Calculated properties

With HSE06, we obtain for Ge7Si2C3 (P3m1) a calculated band gap Eg of 0.00 eV. With r2SCAN+D3(BJ)-ATM, we obtain for C6H5NO3 (P2_1/m) (at 2 GPa) a calculated band gap Eg of 2.68 eV. With PBEsol, we obtain for ScGaGe (Cmcm) (keeping the ScSiGe lattice) a θD^el of 334.8 K. With LC-ωPBE, we obtain for Cu3Al3SiSe8 (P-4) a calculated smallest direct gap of 7.677 eV. With PBEsol+DMFT, we obtain for CoAgCu3 (R3m) (biaxially strained by -3% in the (0001) plane) a calculated band gap Eg of 0.00 eV. With HSE06, we obtain for Ti2NbSiGe5 (C2) (at 8 GPa) an electronic DOS in a window of about ±0.2 eV centered on the Fermi energy of 0.242 states/eV per atom. With r2SCAN, we obtain for MgRuNi2C (P4/mmm) a lattice parameter a of 3.807 Å, a cell length c of 3.976 Å, a ρ of 7.341 g/cc and a mean nearest-neighbour (NN) spacing of 2.078 Å. Calculations on GaAlPAs (Pmm2) (at 6 GPa) with EV93 yield a calculated smallest direct gap of 1.846 eV.